compound; symmetry; case; functional; remark; result
amorphous SiO2 with 4.1 OH per nm², carrying the product of O-H* + RuCpEt(CO)2 → O-Ru(C5H5)(CO)2* + C2H6; -; reaction Ru(C5H5)(CO)2* + H2 → RuH(C5H5)(CO)2* + H* (with that H on an atom that held the fragment, and then RuC7H6O2 leaves to the gas), cell footprint 1.45 nm², gas pressure set to 10 Pa; transition-state theory on rev-vdW-DF2//r²SCAN+rVV10; "not checked against measurements; an upper limit; one patch of a glass that a learned potential made; the precursor's own reaction is doubtful; the slab has a lower form"; "log10 of the site-normalized net reaction rate in s⁻¹ at 150 °C, with competing channels neglected -9.5; log10 of the site-normalized net reaction rate in s⁻¹ at 250 °C, with competing channels neglected -7.0; log10 of the site-normalized net reaction rate in s⁻¹ at 350 °C, with competing channels neglected -5.2; log10 of the site-normalized net reaction rate in s⁻¹ at 450 °C, with competing channels neglected -4.0"
Ir; Fm-3m; unsupported (110) film with a thickness of 1.09 nm, made, 8 atomic layers thick, top surface covered by an ordered nitrogen overlayer at 9.5 atoms nm⁻², T = 300 K, current ∥ [1-10]; PBEsol on rescaled r²SCAN geometries; not checked against measurements; "ballistic conductance per width G/W at -0.2 eV relative to the Fermi level 20.3 G₀/nm; ballistic conductance per width G/W at -0.1 eV relative to the Fermi level 19.8 G₀/nm; ballistic conductance per width G/W at +0.1 eV relative to the Fermi level 20.2 G₀/nm; ballistic conductance per width G/W at +0.2 eV relative to the Fermi level 19.4 G₀/nm"
wurtzite BeO; P6₃mc; hydrogen at an interstitial site, defect charge +1, conc. 1E20 cm-3, w/o free-carrier scattering, directional avg.; r²SCAN + T-matrix and Boltzmann transport; "this method missed its lab check on dopants that give free carriers; the defect's scattering is probably a little low; rough, as an atom is too loosely held to be harmonic"; "phonon heat conductivity at a temperature of 200 K 228 W/m·K; phonon heat conductivity at a temperature of 400 K 132 W/m·K; phonon heat conductivity at a temperature of 600 K 92.9 W/m·K"
InH₃ + NH₃ dissociation channel of the isolated InH₃(NH₃) molecule; -; -; r²SCAN-D4//ωB97X-D3(BJ); not checked against measurements; bond dissociation energy (BDE) at 0 K 0.75 eV